DFT results

Within RPBE, diffusion of the interstitial N along the (103)[010] symmetric tilt grain boundary in C11b MoSi2 (remark: not checked against measurements) is found to have a segregation energy of the defect from the MoSi₂ lattice interior (negative = trapped at the boundary) of -1.12 eV.